Computed values

Formula, Functional, Remark, "ΔE_seg (reference: most stable solute site in bulk Cu, negative = segregation favored) [eV]"
Sb diffusion along the Σ5 (310)[001] symmetric tilt grain boundary in fcc Cu, r²SCAN, this method missed its lab check, -1.00